First-principles data

HSE06 predicts that FrCrS2 [R-3m] has a ΔEf of -1.04 eV/atom.

MS2 predicts that MoPd [Pmma] (remark: doubtful: it includes the strain energy of another functional's geometry) has a ΔEf of -0.03 eV/atom.

r²SCAN gives monoclinic InAl₂As₃ [Cm, monoclinic] (Cm site ordering) a ΔEf of -0.54 eV/atom.

AM05 gives cubic LaAg₇O₁₂ [Im3̄, cubic] (remark: doubtful: it includes the strain energy of another functional's geometry) a ΔEf of -0.54 eV/atom.

rSCAN predicts that trigonal ScGaWO₆ [P3̄1c, trigonal] (remark: doubtful: it includes the strain energy of another functional's geometry) has a ΔEf of -2.65 eV/atom.

PBEsol predicts that cubic Ga₄P₃N [Pm3̄m, cubic] has a ΔEf of 0.15 eV/atom.

SCAN+rVV10 gives monoclinic Mg₂CdZnTe₄ [C2, monoclinic] (remark: doubtful: it includes the strain energy of another functional's geometry) a ΔEf of -0.69 eV/atom.

PBEsol predicts that orthorhombic SrCdF₄ [Cmcm, orthorhombic] has a ΔEf of -2.94 eV/atom.

PBEsol gives orthorhombic SrCa₃Ir₂Ag₂N₂ [Pmna, orthorhombic] a ΔEf of -0.57 eV/atom.

PET-OMat-S (machine-learned potential) gives rhombohedral Ta₂Cr₃Fe [R3̄m, rhombohedral] a ΔEf of -0.12 eV/atom.

PET-OMAD-S (machine-learned potential) gives Rb3KIn4Bi4H4 [R3m] a ΔEf of -0.22 eV/atom.

PBEsol predicts that orthorhombic NbV₂CrN₄ [Cmmm, orthorhombic] has a ΔEf of -0.96 eV/atom.

SevenNet-l3i5 (machine-learned potential) predicts that tetragonal Ag₂CuSnSe₄ [I4̄, tetragonal] has a ΔEf of -0.23 eV/atom.

BEEF-vdW predicts that TaRuCuPt [Pmmm] has a ΔEf of -0.36 eV/atom.

PET-OMat-S (machine-learned potential) gives orthorhombic PbTa₅Ge₆ [Cmmm, orthorhombic] a ΔEf of 0.11 eV/atom.

SevenNet-l3i5 (machine-learned potential) gives tetragonal Ba₃GaO₄F [I4/mcm, tetragonal] a ΔEf of -2.68 eV/atom.